Relaxed structures from a DFT study of Ga on Si's site near the interface of amorphous SiO2 on amorphous InGaZnO4

They can include metastable forms and reference structures, such as a clean host or a free molecule. Learned potentials proposed many of the starting structures, and made any amorphous part.

A periodic cell (Ga21In20O150Si34Zn20, charge +1), relaxed in HSE06:
245
Lattice="11 0 0 0 11 0 0 0 26.3236" pbc="T T T"
Si 9.304 10.059 0.091
O 4.712 10.291 0.084
O 7.613 9.96 0.186
O 9.768 0.525 0.401
O 6.708 1.883 0.378
Zn 8.844 2.123 0.513
O 4.648 3.751 0.541
O 1.572 7.462 0.52
Zn 0.451 5.789 0.573
Ga 6.257 0.147 0.694
O 2.127 2.473 0.694
O 2.061 10.397 0.787
In 5.421 5.788 0.914
O 9.548 6.011 1.017
O 6.693 7.431 1.109
O 10.002 9.031 1.16
Zn 3.009 3.863 1.906
In 8.656 7.581 1.897
Ga 0.931 8.732 1.88
O 9.109 3.153 2.131
In 1.867 0.986 2.152
O 1.073 4.725 2.186
O 6.051 10.82 2.47
O 4.323 5.411 2.658
Zn 4.592 9.406 2.651
Ga 10.715 3.598 2.844
O 2.688 8.473 2.827
O 10.962 7.492 3.079
O 0.721 10.269 3.12
O 6.044 2.87 3.195
O 3.483 10.944 3.279
O 0.517 2.038 3.398
Zn 7.881 2.429 3.373
O 3.168 2.527 3.351
Zn 3.668 7.006 3.707
O 8.182 8.577 3.664
Ga 5.543 4.525 3.792
In 5.002 1.235 3.917
O 7.006 5.632 3.908
Zn 0.805 5.912 3.881
Zn 7.369 10.306 3.869
Ga 2.235 9.866 4.136
O 5.146 8.241 4.185
O 8.549 0.835 4.257
O 10.327 4.526 4.455
In 10.634 0.6 4.658
Zn 6.846 7.429 4.813
In 9.976 8.18 4.779
O 2.421 6.182 4.935
Ga 2.47 2.234 5.041
O 6.092 10.948 5.249
In 8.402 4.939 5.314
O 1.757 0.553 5.377
O 4.747 4.615 5.452
O 7.258 3.189 5.687
O 2.703 9.044 5.684
O 4.209 1.957 5.793
O 8.619 6.946 5.813
O 10.642 9.823 5.753
Zn 5.005 9.345 5.904
O 1.798 3.605 6.087
O 0.227 7.006 6.091
O 10.109 1.836 6.318
Zn 10.841 3.638 6.276
Ga 3.105 4.944 6.261
In 7.902 1.257 6.369
Ga 1.953 7.533 6.454
Ga 5.602 3.526 6.728
O 6.198 7.979 6.849
O 9.407 4.77 7.244
In 1.927 10.477 7.235
O 8.161 10.448 7.35
Ga 4.412 0.966 7.375
O 3.186 6.43 7.392
Ga 10.006 6.612 7.455
O 6.011 1.797 7.637
Zn 10.014 9.787 7.599
O 4.27 10.164 7.583
O 6.434 4.923 7.739
O 3.885 3.888 7.884
Ga 7.487 8.805 7.875
Zn 5.24 6.664 7.962
O 2.739 1.243 8.116
O 1.607 8.592 8.1
Zn 10.33 1.648 8.341
O 9.187 8.085 8.252
O 8.426 2.22 8.403
Ga 7.926 4.04 8.504
O 0.273 10.942 8.502
Ga 2.41 2.953 8.599
O 0.387 6.112 8.719
O 0.571 3.212 8.79
Ga 6.659 1.464 9.399
In 2.244 7.019 9.368
O 4.352 7.688 9.465
O 6.855 9.178 9.578
Ga 10.787 4.669 9.652
In 4.732 9.674 9.744
Zn 4.855 4.234 9.771
O 6.588 3.293 9.893
O 8.935 4.848 9.863
O 4.994 0.711 9.973
Zn 0.925 9.787 10.099
O 3.166 3.026 10.339
O 3.421 5.621 10.528
O 6.243 5.983 10.605
O 7.656 0.772 10.791
In 8.372 9.756 10.857
O 2.825 10.212 10.889
O 10.321 10.446 11.007
Ga 7.984 5.891 11.111
O 1.366 8.052 11.055
Ga 4.746 6.797 11.23
In 3.295 1.183 11.258
O 0.479 4.992 11.34
O 9.808 2.507 11.539
Zn 2.329 4.329 11.524
In 7.784 2.721 11.597
O 9.02 7.299 11.606
Ga 10.674 0.961 12.042
O 4.721 8.518 12.004
O 1.41 1.578 12.16
In 0.138 6.954 12.326
O 5.784 2.761 12.446
O 7.883 4.632 12.505
Zn 10.435 3.958 12.712
In 2.664 8.96 12.748
O 7.591 9.418 12.756
O 4.559 5.789 13.036
O 5.967 0.109 13.394
O 2.2 6.927 13.38
Ga 5.747 9.16 13.444
O 3.813 1.533 13.452
Si 5.414 1.595 13.534
O 2.465 4.255 13.463
Zn 8.538 7.865 13.5
O 9.915 0.126 13.592
In 6.163 4.546 13.642
O 10.396 8.449 13.647
O 10.253 5.631 13.711
Zn 7.965 0.043 13.759
O 1.354 10.156 13.825
Si 3.13 5.695 13.889
In 1.865 2.245 14.136
O 10.839 2.727 14.121
O 7.779 1.997 14.211
Si 10.833 9.883 14.24
O 6.623 7.779 14.368
O 4.111 9.284 14.472
O 6.444 2.286 14.761
Si 9.744 5.568 15.248
Ga 9.466 2.601 15.291
O 6.354 5.363 15.432
O 8.659 6.804 15.405
O 3.452 5.68 15.466
O 8.919 4.255 15.615
Si 7.01 6.795 15.61
O 10.35 9.909 15.796
Si 4.1 9.738 16.048
O 2.131 2.089 16.088
O 0.045 5.725 16.173
O 5.433 10.652 16.212
O 9.861 1.425 16.526
O 2.804 10.572 16.487
O 7.925 10.726 16.561
Si 9.543 10.892 16.805
O 4.45 3.708 16.939
Si 3.626 5.101 16.973
O 6.653 7.407 17.046
O 4.265 8.496 17.057
Si 2.48 1.009 17.2
Si 6.524 0.178 17.277
O 6.317 1.775 17.446
O 2.134 4.93 17.59
Si 0.611 5.48 17.654
Si 4.973 2.55 17.947
O 4.476 6.101 17.922
Si 5.256 7.507 17.864
O 3.796 1.452 18.058
O 1.293 0.823 18.266
O 0.572 6.945 18.341
O 9.969 10.577 18.327
O 10.659 4.45 18.465
O 6.399 10.513 18.737
Si 10.947 0.62 19.11
O 10.108 1.986 19.318
O 5.71 8.062 19.32
O 5.351 3.192 19.375
Si 10.38 3.505 19.749
O 2.591 8.058 19.655
Si 1.138 7.352 19.781
Si 5.833 9.579 19.918
O 4.314 9.929 20.358
O 0.336 0.024 20.548
O 3.132 4.045 20.455
O 0.165 8.388 20.542
O 9.137 4.065 20.645
O 1.299 6.003 20.638
O 0.684 3.467 20.69
Si 4.71 3.876 20.671
O 5.292 5.37 20.889
Si 3.322 8.787 20.91
Si 1.768 4.55 21.125
O 6.703 9.747 21.257
Si 0.627 9.697 21.393
O 4.051 7.634 21.79
O 2.188 9.528 21.78
O 4.983 2.983 21.984
Si 5.019 6.388 22.108
Si 8.831 3.945 22.226
O 7.554 3.009 22.496
O 6.465 6.964 22.479
O 1.917 4.671 22.719
O 8.899 8.022 22.816
O 10.843 9.788 22.778
Si 6.756 10.351 22.777
O 6.084 0.818 22.863
O 8.542 5.395 22.931
Si 6.125 2.415 22.967
O 10.163 3.421 22.971
O 8.34 10.584 23.07
Si 7.878 6.85 23.199
O 4.375 5.518 23.341
Si 9.424 9.447 23.406
Si 2.931 5.011 23.909
O 6.101 9.38 23.869
O 5.793 2.887 24.487
Si 10.56 3.442 24.539
O 0.716 2.344 24.793
O 2.977 3.639 24.782
O 2.387 6.287 24.76
O 7.634 6.881 24.813
O 9.639 9.369 24.994
O 2.95 0.876 25.106
O 2.836 9.043 25.07
O 10.884 4.921 25.163
O 9.121 3.176 25.279
Si 2.22 2.326 25.4
In 6.239 8.408 25.616
In 8.714 5.252 25.659
Si 2.772 7.54 25.712
Si 3.127 10.438 25.884
Si 5.947 3.206 26.061
O 4.332 7.267 26.188
O 6.88 4.534 26.312

A periodic cell (Ga21In20O150Si34Zn20, net moment 1 μB), relaxed in HSE06:
245
Lattice="11 0 0 0 11 0 0 0 26.3236" pbc="T T T"
O 6.868 4.547 0.017
Si 9.296 10.08 0.09
O 4.715 10.314 0.072
O 7.605 9.967 0.181
O 9.735 0.553 0.4
O 6.693 1.895 0.4
O 1.562 7.485 0.527
Zn 8.825 2.153 0.59
O 4.631 3.77 0.556
Zn 0.444 5.809 0.581
Ga 6.252 0.157 0.711
O 2.154 2.495 0.723
O 2.076 10.43 0.814
In 5.397 5.8 0.929
O 9.543 6.047 1.018
O 6.675 7.44 1.122
O 9.991 9.056 1.166
In 8.64 7.603 1.903
Ga 0.935 8.756 1.897
Zn 3 3.879 1.968
In 1.882 1.016 2.196
O 9.054 3.242 2.167
O 1.057 4.746 2.188
O 6.042 10.808 2.48
O 4.322 5.431 2.682
Zn 4.596 9.416 2.712
O 2.705 8.49 2.841
Ga 10.686 3.635 2.861
O 10.965 7.517 3.09
O 0.727 10.277 3.132
O 5.992 2.879 3.192
O 0.435 2.035 3.32
O 3.492 10.96 3.335
O 3.118 2.545 3.422
Zn 7.854 2.538 3.462
O 8.165 8.575 3.67
Ga 5.561 4.549 3.807
Zn 3.659 7.022 3.753
Zn 7.406 10.329 3.846
O 7.019 5.665 3.941
Zn 0.812 5.935 3.878
In 5.02 1.234 3.991
O 8.553 0.876 4.225
Ga 2.225 9.877 4.161
O 5.131 8.252 4.256
O 10.353 4.566 4.49
In 10.632 0.651 4.66
In 9.963 8.206 4.783
O 2.409 6.173 4.938
Zn 6.834 7.444 4.875
Ga 2.536 2.228 5.155
O 6.163 10.932 5.257
O 1.72 0.582 5.396
In 8.427 5.003 5.38
O 4.755 4.626 5.46
O 7.316 3.232 5.578
O 2.613 9.043 5.71
O 10.521 9.883 5.739
O 4.231 1.897 5.867
O 8.607 7.008 5.873
Zn 5.037 9.351 5.956
O 0.181 7.062 6.126
O 1.853 3.596 6.218
In 7.922 1.297 6.314
O 10.094 1.911 6.311
Zn 10.876 3.701 6.322
Ga 3.131 5.006 6.29
Ga 1.885 7.564 6.529
Ga 5.653 3.602 6.739
O 6.237 7.993 6.935
O 9.452 4.833 7.306
In 1.999 10.522 7.265
O 8.163 10.578 7.439
O 6.119 1.909 7.529
O 2.967 6.404 7.455
Ga 10.001 6.695 7.527
O 4.24 10.175 7.54
Ga 4.504 0.993 7.586
Zn 10.034 9.897 7.619
O 6.601 4.967 7.686
O 3.989 3.93 7.888
Ga 7.513 8.919 7.862
O 2.757 1.302 8.149
O 1.581 8.667 8.192
Zn 10.377 1.716 8.338
O 9.203 8.199 8.322
Zn 5.721 6.692 8.409
O 0.314 0.037 8.468
O 8.478 2.267 8.462
Ga 2.417 3.043 8.499
Ga 7.997 4.092 8.585
O 0.581 3.314 8.75
O 0.336 6.238 8.816
Ga 6.77 1.575 9.296
In 2.296 7.023 9.408
O 4.364 7.676 9.494
O 5.096 0.719 9.581
O 6.867 9.115 9.585
Ga 10.796 4.738 9.673
In 4.776 9.645 9.745
Zn 4.83 4.184 9.812
O 6.621 3.354 9.912
O 8.954 4.892 9.965
Zn 0.97 9.713 10.024
O 3.171 3.038 10.265
O 6.291 6.154 10.434
O 3.485 5.598 10.526
O 7.769 0.667 10.648
O 2.88 10.187 10.715
In 8.511 9.3 10.832
O 10.307 10.335 10.89
In 3.239 1.16 11.059
O 1.417 8.027 11.124
Ga 7.901 5.82 11.249
Ga 4.778 6.779 11.343
O 9.727 2.434 11.443
O 0.537 4.98 11.35
Zn 2.402 4.326 11.524
O 8.944 7.288 11.641
In 7.704 2.701 11.77
Ga 10.646 0.882 11.903
O 1.338 1.573 11.967
O 5.807 1.938 12.039
O 4.765 8.619 12.009
In 0.242 6.895 12.441
Zn 10.526 3.846 12.599
O 7.636 4.604 12.604
O 7.58 9.534 12.674
In 2.724 8.926 12.777
O 4.601 5.989 13.03
O 3.654 1.118 13.142
O 2.623 4.23 13.422
O 9.971 0.115 13.514
Si 5.222 1.459 13.467
O 2.178 6.889 13.456
Zn 8.515 7.972 13.537
Ga 5.754 9.215 13.52
O 10.383 8.43 13.63
Zn 7.935 0.191 13.665
O 10.172 5.554 13.656
O 1.373 10.107 13.794
O 5.963 0.057 13.864
O 8.108 2.115 13.923
Si 3.252 5.697 13.875
In 2.023 2.186 14.003
O 0.065 2.822 14.087
Si 10.845 9.877 14.197
O 6.744 7.908 14.44
In 6.862 3.895 14.511
O 4.09 9.18 14.545
O 5.319 2.604 14.566
Ga 9.597 2.439 15.032
Si 9.709 5.483 15.206
O 8.866 4.12 15.474
O 3.475 5.678 15.478
O 8.674 6.728 15.477
O 6.304 5.48 15.555
Si 7.028 6.869 15.667
O 10.321 9.906 15.741
O 2.192 2.023 15.981
Si 4.049 9.655 16.11
O 10.999 5.556 16.151
O 9.859 1.421 16.446
O 5.384 10.516 16.386
O 2.752 10.51 16.513
O 7.918 10.709 16.618
Si 9.537 10.895 16.765
O 4.453 3.716 17.012
Si 3.65 5.109 16.976
Si 2.486 0.993 17.144
O 6.642 7.532 17.078
O 4.146 8.407 17.12
Si 6.514 0.149 17.317
O 6.306 1.764 17.376
O 2.145 4.936 17.59
Si 0.607 5.422 17.631
Si 4.963 2.511 17.938
Si 5.237 7.507 17.894
O 3.792 1.412 18.034
O 4.518 6.071 17.965
O 1.284 0.91 18.215
O 0.536 6.907 18.288
O 10.008 10.578 18.277
O 10.671 4.412 18.49
O 6.413 10.584 18.831
Si 10.969 0.619 19.07
O 10.098 1.956 19.346
O 5.691 8.087 19.346
O 5.351 3.091 19.404
O 2.557 8.041 19.624
Si 1.107 7.322 19.727
Si 10.383 3.473 19.773
Si 5.806 9.602 19.948
O 4.273 9.919 20.377
O 3.134 4.029 20.457
O 0.128 8.35 20.501
O 0.394 10.982 20.484
O 1.28 5.973 20.587
O 0.684 3.439 20.722
Si 4.712 3.827 20.67
O 9.139 4.039 20.669
O 5.314 5.316 20.893
Si 3.294 8.745 20.888
Si 1.767 4.541 21.114
O 6.66 9.748 21.301
Si 0.605 9.655 21.351
O 4.034 7.581 21.745
O 2.151 9.443 21.784
O 4.961 2.961 22.01
Si 5.02 6.357 22.089
Si 8.82 3.933 22.249
O 7.537 3.003 22.519
O 6.456 6.954 22.466
O 1.914 4.705 22.707
O 10.795 9.796 22.717
O 8.882 8.019 22.838
Si 6.722 10.348 22.813
O 6.06 0.817 22.924
O 8.531 5.391 22.94
Si 6.107 2.415 22.998
O 10.143 3.409 23.01
O 8.305 10.58 23.105
Si 7.858 6.844 23.208
O 4.374 5.516 23.342
Si 9.407 9.451 23.408
Si 2.921 5.034 23.906
O 6.064 9.362 23.885
O 5.78 2.908 24.512
Si 10.546 3.448 24.578
O 0.707 2.361 24.84
O 2.956 3.667 24.788
O 2.38 6.318 24.75
O 7.605 6.876 24.82
O 9.662 9.397 24.993
O 2.945 0.902 25.119
O 2.822 9.071 25.086
O 10.872 4.938 25.175
O 9.114 3.188 25.331
Si 2.22 2.352 25.43
In 6.215 8.416 25.639
In 8.697 5.263 25.681
Si 2.76 7.564 25.716
Si 3.126 10.465 25.9
Si 5.934 3.219 26.088
O 4.315 7.281 26.195

A periodic cell (Ga41In40O300Si69Zn40, charge +1), relaxed in HSE06:
490
Lattice="11 11 0 -11 11 0 0 0 26.3236" pbc="T T T"
O -6.245 10.318 0.014
O 4.753 10.313 0.029
Si -1.697 10.073 0.09
Si 9.316 10.091 0.096
O -3.387 9.97 0.183
O 7.625 9.971 0.182
O -1.242 11.543 0.393
O 9.756 11.56 0.42
O -4.284 12.899 0.407
O 6.713 12.904 0.398
O 1.555 7.495 0.523
O 1.567 18.491 0.518
Zn 0.431 5.811 0.589
Zn -2.15 13.146 0.553
Zn 8.837 13.161 0.578
O -6.347 14.762 0.56
O 4.648 14.767 0.556
Zn 0.447 16.809 0.582
O 2.16 2.497 0.719
Ga -4.735 11.16 0.716
Ga 6.273 11.166 0.704
O 2.171 13.505 0.721
O -8.868 10.441 0.814
O 2.122 10.45 0.807
In -5.606 5.806 0.906
In 5.401 5.801 0.916
O -1.476 6.051 0.994
O -1.458 17.046 1.002
O -4.353 7.463 1.115
O 6.662 7.452 1.108
O -1.012 9.047 1.17
O -0.992 20.054 1.161
In -2.388 7.602 1.879
Ga 0.926 8.73 1.906
In -2.368 18.611 1.861
Ga 0.938 19.731 1.905
Zn 2.995 3.873 1.96
Zn 3.008 14.879 1.971
O -1.935 14.22 2.148
O -1.941 3.217 2.176
O 1.055 4.738 2.192
In -9.097 12.005 2.192
In 1.893 12.013 2.184
O 1.056 15.736 2.188
O -4.958 10.79 2.482
O 6.04 10.81 2.467
O 4.308 5.411 2.668
Zn -6.388 9.388 2.739
Zn 4.601 9.413 2.689
O 4.324 16.425 2.672
O -8.281 8.468 2.849
O 2.71 8.481 2.832
Ga -0.305 14.61 2.847
Ga -0.309 3.613 2.859
O -0.021 7.488 3.085
O -10.255 10.263 3.121
O 0.736 10.261 3.123
O -0.021 18.498 3.088
O -4.997 13.838 3.208
O 5.997 13.864 3.187
O 0.464 2.023 3.333
O 3.498 10.962 3.328
O 0.44 13.009 3.311
O -7.494 10.935 3.357
O -7.854 13.524 3.416
Zn -3.14 13.468 3.401
O 3.12 13.552 3.445
Zn 7.857 13.502 3.464
O 8.17 8.575 3.633
Zn 3.667 7.01 3.729
O -2.832 8.554 3.665
Zn 7.403 10.322 3.829
Ga -5.468 15.509 3.791
Ga 5.551 15.53 3.799
Zn 3.665 17.999 3.762
O -3.988 5.634 3.946
Zn 0.808 5.908 3.901
Zn -3.595 10.303 3.851
O -4.008 16.617 3.898
Zn 0.807 16.912 3.882
In -5.977 12.206 4.012
In 5.019 12.233 3.993
Ga 2.239 9.868 4.145
O 5.139 8.242 4.22
Ga -8.768 9.851 4.163
O 8.555 11.849 4.237
O -2.451 11.851 4.231
O -5.863 8.229 4.291
O -0.661 4.542 4.48
O -0.646 15.518 4.487
In -0.368 0.622 4.647
In -0.366 11.622 4.646
Zn 6.838 7.427 4.803
In -1.028 8.169 4.768
In -1.051 19.18 4.768
Zn -4.151 7.415 4.874
O 2.408 17.143 4.943
O 2.424 6.176 4.953
Ga -8.473 13.216 5.138
O 6.157 10.928 5.242
Ga 2.543 13.21 5.171
O -4.83 10.91 5.276
In -2.594 15.949 5.312
In -2.594 4.951 5.382
O -9.268 11.564 5.394
O 1.726 11.566 5.4
O -6.263 15.582 5.453
O 4.753 15.589 5.459
O -3.723 14.19 5.64
O 7.296 14.172 5.595
O -8.396 9.02 5.723
O 2.676 9.047 5.693
O -0.457 9.848 5.721
O -0.462 20.849 5.728
O -2.373 6.961 5.842
O -2.424 17.957 5.791
Zn 5.042 9.382 5.926
O -6.77 12.905 5.898
O 4.24 12.888 5.897
Zn -5.938 9.328 5.995
O 1.82 3.599 6.148
O 0.232 7.031 6.102
O 0.172 18.026 6.109
O -0.898 1.858 6.309
Zn -0.144 3.652 6.287
Ga 3.117 4.953 6.281
In -3.087 12.255 6.34
O -0.903 12.855 6.311
O 1.85 14.563 6.27
Zn -0.154 14.654 6.326
Ga 3.14 15.981 6.288
In 7.913 12.247 6.351
Ga 1.955 7.539 6.479
Ga 1.875 18.53 6.523
Ga -5.388 14.507 6.722
Ga 5.646 14.536 6.736
O 6.192 7.997 6.884
O -4.748 7.966 6.969
In -9.047 10.493 7.247
O -1.532 4.788 7.28
In 1.998 10.491 7.256
O -1.612 15.797 7.256
O 3.193 6.44 7.406
Ga -0.969 6.634 7.479
O -2.82 10.538 7.481
O 8.119 10.499 7.452
O 2.973 17.38 7.453
Ga -1.017 17.629 7.493
Zn -0.954 9.819 7.591
O -6.763 10.159 7.578
O 4.253 10.173 7.572
Ga -6.55 11.98 7.622
Ga 4.485 11.996 7.639
O -4.916 12.817 7.598
O 6.116 12.851 7.6
Zn -1.017 20.835 7.593
O -4.403 4.922 7.67
O -4.559 15.921 7.723
Ga 7.473 8.823 7.911
Ga -3.458 8.863 7.907
O -7.093 14.9 7.913
O 3.984 14.893 7.894
Zn 5.254 6.661 7.98
O 1.608 8.605 8.125
O -8.289 12.262 8.179
O 2.721 12.273 8.167
O -1.825 19.116 8.247
O 1.592 19.637 8.207
Zn -0.638 1.67 8.336
O -1.768 8.125 8.268
Zn -0.664 12.649 8.336
Zn -5.288 6.636 8.393
O -2.546 13.249 8.435
O 8.479 13.233 8.437
Ga 2.364 14.032 8.438
O -10.725 10.969 8.455
O 0.306 10.965 8.482
Ga -3.076 15.067 8.526
Ga 2.412 2.993 8.606
Ga -3.029 4.034 8.587
O 0.413 6.14 8.741
O 0.524 14.261 8.737
O 0.585 3.237 8.805
O 0.337 17.168 8.776
Ga -4.229 12.469 9.35
In 2.261 7.032 9.398
Ga 6.796 12.506 9.386
In 2.285 17.972 9.397
O -6.646 7.649 9.494
O 4.36 7.676 9.482
O 6.848 9.127 9.629
O -4.155 9.15 9.606
Ga -0.199 4.693 9.659
In -6.269 9.634 9.727
In 4.761 9.66 9.728
O -6 11.725 9.735
O 5.011 11.749 9.685
Ga -0.241 15.69 9.659
Zn 4.807 15.071 9.813
Zn -6.123 15.253 9.792
O -2.033 4.876 9.915
O -4.405 14.292 9.892
O 6.62 14.32 9.926
O -2.087 15.898 9.88
Zn 0.895 9.736 10.049
Zn 0.914 20.664 9.995
O 3.085 14.037 10.235
O -4.691 6.136 10.42
O -7.81 14.029 10.353
O 3.434 5.633 10.554
O 3.471 16.559 10.565
O -4.774 16.984 10.619
O 2.836 10.155 10.743
O 7.664 11.739 10.809
O -3.393 11.757 10.831
In -2.668 9.739 10.895
In 8.368 9.727 10.904
O -8.093 10.182 10.883
O -0.725 10.408 10.947
O 10.34 10.382 10.913
In 3.153 12.151 11.007
O 1.357 8.051 11.09
Ga -3.035 16.915 11.15
O 1.4 19.02 11.084
Ga -3.055 5.816 11.199
In -7.731 12.163 11.195
O 0.528 4.991 11.339
Ga -6.221 6.703 11.298
Ga 4.751 6.825 11.264
O 0.478 15.983 11.337
O -1.184 2.49 11.484
Zn 2.374 4.335 11.544
O -1.261 13.516 11.523
Zn 2.315 15.284 11.515
In -3.268 13.732 11.629
O -2.017 18.346 11.636
O -1.986 7.22 11.679
In 7.762 13.634 11.805
Ga -0.338 0.909 11.929
O 4.731 8.566 12.03
Ga -0.41 11.942 11.965
O 1.294 12.589 11.983
O 1.39 1.567 12.132
O -6.255 8.429 12.056
In 0.144 17.935 12.346
In 0.134 6.931 12.353
O 5.746 13.501 12.363
O -5.263 13.76 12.444
O -3.166 15.65 12.527
Zn -0.489 3.888 12.634
O -3.356 4.61 12.564
In -8.299 8.895 12.741
In 2.671 8.988 12.74
Zn -0.513 14.91 12.7
O -3.419 9.372 12.794
O 7.587 9.538 12.822
O 4.541 5.798 13.058
O 3.612 12.148 13.074
O 4.595 16.695 13.064
O 2.183 6.927 13.404
O -5.047 11.083 13.367
O -7.204 12.482 13.406
O 2.468 15.175 13.441
O 2.219 17.855 13.369
O 2.464 4.243 13.485
Zn -2.468 7.804 13.536
Ga -5.232 9.088 13.484
Ga 5.737 9.255 13.51
O -1.134 11.09 13.534
O 9.983 11.078 13.485
Si -5.604 12.567 13.514
Zn -2.477 18.959 13.524
Si 5.118 12.56 13.554
O -0.739 5.526 13.693
O -0.613 8.414 13.693
O 5.936 11.159 13.704
In -4.869 15.539 13.669
O -0.75 16.592 13.691
O -0.58 19.416 13.681
O -9.585 10.106 13.815
O 1.316 10.185 13.764
Zn -3.071 11.022 13.782
Zn 7.931 11.215 13.809
Si 3.113 5.697 13.912
In 5.994 15.226 13.887
Si 3.143 16.613 13.879
In 1.897 13.088 14.011
O 8.24 13.111 14.034
In 1.891 2.196 14.101
O -0.136 13.656 14.085
O -0.142 2.739 14.176
Si -0.193 9.883 14.211
O -3.246 12.987 14.186
Si -0.126 20.88 14.187
O -4.314 7.732 14.438
O 6.604 7.807 14.358
O 4.061 9.246 14.504
O -6.859 9.253 14.497
O -4.58 13.269 14.745
O 5.109 13.572 14.781
Si -1.528 2.557 15.009
Si -1.202 5.45 15.239
Si -1.287 16.561 15.216
Ga -1.506 13.596 15.253
O -4.677 16.384 15.445
O -2.368 17.798 15.375
O -4.594 5.28 15.531
O 3.439 5.675 15.491
O -2.303 6.642 15.463
O 3.437 16.64 15.466
O -1.89 4.032 15.582
O -2.101 15.236 15.567
Si -4.015 17.818 15.594
Si -3.953 6.705 15.659
O -0.625 21.001 15.743
O -0.642 9.954 15.776
O 2.087 12.995 15.988
Si 4.044 9.673 16.086
Si -6.875 9.756 16.053
O -8.826 13.082 16.05
O -1.249 1.535 16.223
O 0.092 5.661 16.161
O -5.574 10.721 16.183
O -0.011 16.738 16.171
O 5.391 10.534 16.314
O 2.747 10.506 16.518
O -8.188 10.567 16.496
O -3.08 10.722 16.53
O 7.902 10.786 16.481
O -1.183 12.454 16.538
Si 9.513 11 16.673
Si -1.465 10.912 16.791
O -6.53 14.696 16.934
Si 3.645 5.089 16.99
O 6.634 7.436 17.03
Si 3.579 16.136 17.003
O -4.306 7.365 17.082
O 4.179 8.403 17.066
O -6.658 8.555 17.091
O 4.38 14.76 17.092
Si -8.493 12.02 17.183
Si 2.448 11.984 17.155
Si -4.469 11.194 17.259
Si 6.507 11.18 17.26
O 6.28 12.774 17.387
O -4.652 12.79 17.463
O 2.159 4.904 17.625
O 2.078 15.989 17.605
Si 0.647 5.488 17.655
Si 0.55 16.508 17.653
Si -5.708 7.514 17.876
Si 5.245 7.495 17.868
Si 4.938 13.525 17.941
O 4.424 17.166 17.928
O 4.514 6.061 17.954
O 3.764 12.42 18.012
Si -6.005 13.553 17.955
O -7.184 12.454 18.056
O 9.933 10.757 18.201
O -9.706 11.89 18.231
O 1.259 11.865 18.239
O 0.645 6.977 18.291
O -1.05 10.595 18.316
O 0.495 17.973 18.342
O -0.345 4.535 18.509
O -0.391 15.471 18.471
O -4.601 10.504 18.706
O 6.481 10.545 18.747
Si -0.058 0.693 19.061
Si -0.072 11.641 19.098
O -0.882 2.063 19.284
O -5.256 8.056 19.341
O 5.716 8.091 19.304
O -0.919 13 19.334
O 5.343 14.073 19.417
O -5.642 14.199 19.387
O 2.64 8.092 19.643
O 2.556 19.092 19.614
Si 1.192 7.376 19.743
Si -0.63 3.568 19.772
Si -0.645 14.521 19.756
Si 1.114 18.365 19.763
Si -5.157 9.585 19.904
Si 5.869 9.607 19.903
O -6.682 9.931 20.328
O 4.351 9.971 20.348
O 3.123 15.018 20.444
O 3.125 3.999 20.469
O 0.202 8.395 20.508
O -10.705 11.021 20.473
O 0.326 11.032 20.531
O 0.143 19.389 20.548
O 1.357 6.02 20.592
O 1.319 17.013 20.606
O 0.665 3.508 20.722
O -1.878 4.095 20.679
O 0.668 14.488 20.684
Si 4.701 14.833 20.669
Si -6.291 14.881 20.681
O -1.872 15.084 20.675
O 5.25 5.391 20.886
Si -7.691 8.799 20.867
Si 3.355 8.831 20.9
O 5.276 16.338 20.865
Si 1.781 4.57 21.124
Si 1.769 15.557 21.107
O -4.286 9.787 21.236
O 6.73 9.755 21.252
Si 0.638 9.706 21.369
Si 0.611 20.72 21.356
O -6.967 7.628 21.733
O -8.822 9.56 21.731
O 4.08 7.683 21.794
O 2.205 9.567 21.754
O -5.996 14.008 22.002
O 4.959 13.989 22.019
Si -5.992 6.386 22.063
Si 5.025 6.418 22.109
Si -2.185 3.956 22.261
Si -2.154 14.966 22.261
O -4.54 6.96 22.424
O 6.494 6.952 22.452
O -3.435 14.039 22.541
O 7.538 14.015 22.513
O 1.928 4.722 22.715
O 1.916 15.694 22.702
O -0.165 20.842 22.744
O -2.111 8.022 22.824
O -0.15 9.764 22.755
Si -4.229 10.367 22.764
Si 6.759 10.357 22.773
O -2.086 19.048 22.836
O -4.897 11.835 22.865
O 6.075 11.818 22.868
O -0.853 3.428 23.003
O -2.48 5.4 22.983
Si -4.864 13.431 22.99
Si 6.11 13.416 22.986
O -0.823 14.43 22.996
O -2.428 16.418 22.975
O -2.643 10.592 23.057
O 8.336 10.608 23.084
Si -3.156 6.868 23.202
Si -3.112 17.876 23.214
O 4.366 16.549 23.321
O 4.379 5.565 23.354
Si -1.569 9.447 23.402
Si 9.436 9.482 23.409
O -4.882 9.373 23.831
O 6.108 9.363 23.843
Si 2.93 5.06 23.916
Si 2.921 16.053 23.895
O -5.212 13.881 24.511
O 5.785 13.882 24.507
Si -0.442 3.46 24.571
Si -0.427 14.457 24.567
O 2.369 17.342 24.724
O 0.726 2.378 24.824
O 2.973 3.692 24.796
O 2.372 6.339 24.75
O -3.422 6.909 24.811
O 0.733 13.369 24.832
O 2.971 14.696 24.793
O -3.378 17.912 24.823
O -1.349 9.387 24.991
O -1.319 20.423 24.993
O -8.173 9.087 25.07
O 2.831 9.085 25.078
O -8.037 11.92 25.106
O 2.977 11.924 25.109
O -0.12 4.95 25.168
O -0.107 15.943 25.173
O -1.873 3.193 25.323
O -1.865 14.191 25.308
Si 2.235 2.368 25.424
Si 2.245 13.37 25.426
In -2.304 5.279 25.638
In 6.208 8.442 25.622
In -4.805 8.451 25.616
Si 2.757 7.581 25.717
In -2.291 16.268 25.652
Si 2.757 18.578 25.699
Si -7.848 10.48 25.879
Si 3.153 10.482 25.883
Si -5.048 14.216 26.082
Si 5.947 14.22 26.078
O -6.688 7.287 26.17
O 4.311 7.289 26.195
O -4.129 4.559 26.306
O -4.123 15.554 26.31
